HSE06 + transition-state theory with r²SCAN prefactors gives H interstitial in amorphous In-Hf-Zn-O (In:Hf:Zn = 3:1:2) (realization no. 4 of the 145-atom cell) (remark: a learned potential made the glass; the activation energy is too high, to judge by measurements on In-Ga-Zn oxides) a diffusion activation energy of the defect (charge state +1, 100–400 °C) of 1.17 eV and an Arrhenius pre-exponential of the diffusivity as log10(D0 in cm²/s), q = +1, T = 100–400 °C of -2.5.
HISS + transition-state theory with r²SCAN prefactors predicts that interstitial H in amorphous In-Ga-Sn-Zn oxide (In:Ga:Sn:Zn = 2:1:1:2) (145-atom sample no. 2) (remark: a learned potential made the glass; the activation energy is too high, to judge by measurements on In-Ga-Zn oxides) has a diffusion activation energy of the defect (charge state +1, 100–400 °C) of 1.31 eV and an Arrhenius pre-exponential of the diffusivity as log10(D0 in cm²/s), q = +1, T = 100–400 °C of -1.3.
HISS + transition-state theory with r²SCAN prefactors gives H interstitial in amorphous In-W-O (In:W = 5:1) (realization no. 1 of the 165-atom cell) (remark: a learned potential made the glass; the activation energy is too high, to judge by measurements on In-Ga-Zn oxides) a diffusion activation energy of the defect (charge state +1, 100–400 °C) of 1.32 eV and an Arrhenius pre-exponential of the diffusivity as log10(D0 in cm²/s), q = +1, T = 100–400 °C of -1.8.
DD-PBE0 + transition-state theory with r²SCAN prefactors predicts that interstitial H in amorphous In2O3 (in cells of 150 atoms) (realization no. 6 of the 150-atom cell) (remark: a learned potential made the glass; the activation energy is too high, to judge by measurements on In-Ga-Zn oxides) has a diffusion activation energy of the defect (charge state +1, 100–400 °C) of 1.48 eV and an Arrhenius pre-exponential of the diffusivity as log10(D0 in cm²/s), q = +1, T = 100–400 °C of -0.7.
HISS + transition-state theory with r²SCAN prefactors predicts that H interstitial in amorphous In-Si-Zn-O (In:Si:Zn = 3:1:2) (realization no. 6 of the 145-atom cell) (remark: a learned potential made the glass; the activation energy is too high, to judge by measurements on In-Ga-Zn oxides) has a diffusion activation energy of the defect (charge state +1, 100–400 °C) of 1.19 eV and an Arrhenius pre-exponential of the diffusivity as log10(D0 in cm²/s), q = +1, T = 100–400 °C of -1.9.
DD-PBE0 + transition-state theory with r²SCAN prefactors gives an O vacancy in amorphous In-Ga-Zn oxide (In:Ga:Zn = 5:1:3) (168-atom sample no. 2) (remark: a learned potential made the glass; not checked against measurements; corrected for the glass's own relaxation) a diffusion activation energy of the defect (charge state +2, 100–400 °C) of 1.34 eV and an Arrhenius pre-exponential of the diffusivity as log10(D0 in cm²/s), q = +2, T = 100–400 °C of -1.0.
HSE06 (relaxed in HSE06) + transition-state theory with r²SCAN prefactors predicts that interstitial H in amorphous In-Ge oxide (In:Ge = 5:1) (155-atom sample no. 6) (remark: a learned potential made the glass; the activation energy is too high, to judge by measurements on In-Ga-Zn oxides) has a diffusion activation energy of the defect (charge state +1, 100–400 °C) of 1.04 eV and an Arrhenius pre-exponential of the diffusivity as log10(D0 in cm²/s), q = +1, T = 100–400 °C of -1.4.